Simulation summary

crystal  space group  theory  result
MgO(110) covered by Sb(0001)  -  r²SCAN+rVV10 with HSE06 band edges  electron barrier 4.00 eV
tetragonal Ta2Si  I4/mcm, No. 140  r2SCAN  volume 16 Å³ per atom